Computed values

Crystal  Theory  Remark  Activation energy from the adsorbed reactant [eV]
CH3NH(ads) → CH2NH(ads) + H(ads) on the Ru(10-11) surface  RPBE//rev-vdW-DF2  -  0.71
the reaction Mo(CH3)Cl3* → MoCl3* + CH3* on Mo(110)  optB88-vdW//rev-vdW-DF2  the same calculation in rev-vdW-DF2 missed its lab check; a bond is so stretched that an adsorbate may be little more than its pieces; further bonds break past the saddle; the top lies below the separated reactants or products  0.14